formula	symmetry	method	remark	maximum zone-center phonon frequency (no LO-TO splitting) [cm^-1]
IrSnSe	P21/c, no. 14	r2SCAN	without LO-TO splitting	267
ScAgSiSn	Pmmm, no. 47	PET-OMat-S (machine-learned potential)	without LO-TO splitting	247
LaYGaSi	F-43m, no. 216	HSE06	without LO-TO splitting	203
Hf3Sn	P63/mmc, no. 194	PBEsol	without LO-TO splitting	163